diffusion of the interstitial B along the (211) twin boundary in C11b MoSi2
functional: PBEsol
remark: not checked against measurements; some host atoms leave their sites in the lowest form
E_seg relative to the same defect in bulk MoSi2 (negative = bound): -1.05 eV

diffusion of the pair of substitutional Sb and a vacancy on Si sites along the coincidence interface of tetragonal MoSi2(110) with N-terminated TiN(111), lattices matched 4:9 by surface cells, in-plane rotation 0.1°, TiN lattice strained to fit by 0.9% and 0.6%
functional: PBEsol
remark: the same calculation in r2SCAN missed its lab check; an idealized interface
E_seg relative to the same defect in bulk MoSi2 (negative = bound): -1.68 eV